Crystal & Space group & Case & Method & Calculated E_gap [eV] & measured \\
\hline
LaSi2NbO8 & I-4m2 & on the lattice of YSi2NbO8 & HSE06 & 3.87 & - \\
Ta2Si & P-3m1 & -3% biaxial strain in the (10-10) plane, other dimensions held & HSE06 & 0.00 & unstrained Ta2Si (I4/mcm): band gap 0 eV (metallic, no gap) \\
Cd2Cs2SPo2 & C2/m, No. 12 & - & PBEsol & 1.03 & - \\
Sn2SeTe & Pmmn, No. 59 & - & HSE06 & 0.00 & - \\